| Crystal | Symmetry | Case | Theory | Remark | Change in tellurium 3d binding energy from its perfect-crystal value [eV] | Initial-state term of ΔEB(Te 3d) (defective minus perfect crystal) [eV] | ΔEB(Te 3d) due to final-state effects (vs. the pristine host) [eV] |
|---|---|---|---|---|---|---|---|
| zinc-blende CdTe | F-43m | vacancy of Cd next to interstitial H, charge -1, atom: Te with 3 Cd at 2.78 to 2.79 Å, 2.6 Å from the defect | r2SCAN ΔSCF | such values missed their lab check, which had only other elements | -0.70 | -0.72 | 0.02 |